PtNi3Si8 in P4/mmm
functional: SevenNet-l3i5 (machine-learned potential)
atomic volume: 14.0 A^3/atom